Calculated properties

compound & system & functional & remark & result \\
\hline
one K atom on free-standing pristine monolayer 1T-HfSe2 & where it lands, in a periodic sheet of 48 atoms & HSE06+rVV10 on r²SCAN+rVV10 geometries & the spin state depends on the k-mesh & E$_{HOMO}$ − E$_{vac}$ (atom side) -3.95 eV; lowest unoccupied level relative to vacuum on the atom side -3.73 eV \\
one Bi atom on a free-standing GaSe monolayer missing one Se atom from its upper face & where it lands from above, in a periodic sheet of 63 atoms & r²SCAN+rVV10 & - & E$_{HOMO}$ − E$_{vac}$ (atom side) -5.71 eV; lowest unoccupied level relative to vacuum on the atom side -5.20 eV \\
free-standing monolayer h-BN with a 21.8° tilt boundary of pentagons and heptagons, with B-B bonds & in a periodic sheet of 96 atoms & HSE06+rVV10 on r²SCAN+rVV10 geometries & the cell has a second, opposite boundary & highest filled level relative to the vacuum (upper face) -5.95 eV; lowest empty level relative to the vacuum (upper face) -1.81 eV \\
isolated Ti atom on substrate-free 1H-MoSe$_{2}$ single layer with two side-by-side through-thickness Se divacancies & where it lands, in a periodic sheet of 77 atoms & HSE06+rVV10 on r²SCAN+rVV10 geometries & - & E$_{HOMO}$ − E$_{vac}$ (atom side) -5.41 eV; lowest unoccupied level relative to vacuum on the atom side -4.65 eV \\
one In atom on free-standing monolayer InSe with one Se vacancy in the upper face & where it lands from above, in a periodic sheet of 63 atoms & HSE06+rVV10 on r²SCAN+rVV10 geometries & - & E$_{HOMO}$ − E$_{vac}$ (atom side) -4.78 eV; lowest unoccupied level relative to vacuum on the atom side -4.11 eV \\
one Bi atom on free-standing pristine monolayer 1H-MoS2 & where it lands, in a periodic sheet of 81 atoms & HSE06+rVV10 on r²SCAN+rVV10 geometries & - & E$_{HOMO}$ − E$_{vac}$ (atom side) -5.48 eV; lowest unoccupied level relative to vacuum on the atom side -4.18 eV \\
Zr/1H-MoS$_{2}$ monolayer with one upper-face S monovacancy (one Zr atom, no substrate) & where it lands from above, in a periodic sheet of 80 atoms & HSE06+rVV10 on r²SCAN+rVV10 geometries & - & E$_{HOMO}$ − E$_{vac}$ (atom side) -5.87 eV; lowest unoccupied level relative to vacuum on the atom side -3.90 eV \\
free-standing monolayer 1H-MoS$_{2}$ with a 21.8°, S-S-bonded 5-7 tilt boundary and one adsorbed Sn atom & where it lands, in a periodic sheet of 120 atoms & HSE06+rVV10 on r²SCAN+rVV10 geometries & the cell has a second, opposite boundary; the spin state depends on the k-mesh & E$_{HOMO}$ − E$_{vac}$ (atom side) -5.50 eV; lowest unoccupied level relative to vacuum on the atom side -5.10 eV \\
one W atom on free-standing monolayer h-BN with a six-atom hole (one ring) & where it lands, in a periodic sheet of 66 atoms & r²SCAN+rVV10 & - & E$_{HOMO}$ − E$_{vac}$ (atom side) -4.77 eV; lowest unoccupied level relative to vacuum on the atom side -3.71 eV \\
single V atom on unsupported monolayer hexagonal BN with a six-atom ring hole passivated by 6 H, one per rim atom & where it lands, in a periodic sheet of 72 atoms & r²SCAN+rVV10 & - & E$_{HOMO}$ − E$_{vac}$ (atom side) -3.44 eV; lowest unoccupied level relative to vacuum on the atom side -2.28 eV \\
one Ru atom on free-standing monolayer 1H-MoS2 with a 21.8° tilt boundary of pentagons and heptagons, with S-S bonds & where it lands, in a periodic sheet of 120 atoms & r²SCAN+rVV10 & the cell has a second, opposite boundary; the spin state depends on the k-mesh & E$_{HOMO}$ − E$_{vac}$ (atom side) -5.48 eV; lowest unoccupied level relative to vacuum on the atom side -5.42 eV \\
free-standing pristine monolayer 1H-MoTe2 & - & HSE06+rVV10 on r²SCAN+rVV10 geometries & - & energy of the highest occupied state referenced to the vacuum level -5.31 eV; LUMO energy relative to the vacuum level -3.77 eV \\
free-standing monolayer h-BN with a four-atom hole (one N and its three neighbours) whose 6 rim atoms are O-substituted, plus one adsorbed Na atom & where it lands, in a periodic sheet of 68 atoms & r²SCAN+rVV10 & - & E$_{HOMO}$ − E$_{vac}$ (atom side) -1.95 eV; lowest unoccupied level relative to vacuum on the atom side -1.54 eV \\
Ni/1H-WSe$_{2}$ monolayer with one upper-face Se monovacancy (one Ni atom, no substrate) & where it lands from above, in a periodic sheet of 80 atoms & r²SCAN+rVV10 & - & E$_{HOMO}$ − E$_{vac}$ (atom side) -5.25 eV; lowest unoccupied level relative to vacuum on the atom side -3.95 eV \\
single Ga adatom on a free-standing pristine 1H-WS$_{2}$ monolayer & where it lands, in a periodic sheet of 81 atoms & r²SCAN+rVV10 & the spin state depends on the k-mesh & E$_{HOMO}$ − E$_{vac}$ (atom side) -3.73 eV; lowest unoccupied level relative to vacuum on the atom side -3.66 eV \\
single Cs adatom on a free-standing pristine 1H-MoSe$_{2}$ monolayer & where it lands, in a periodic sheet of 81 atoms & r²SCAN+rVV10 & the spin state depends on the k-mesh & E$_{HOMO}$ − E$_{vac}$ (atom side) -2.93 eV; lowest unoccupied level relative to vacuum on the atom side -2.85 eV \\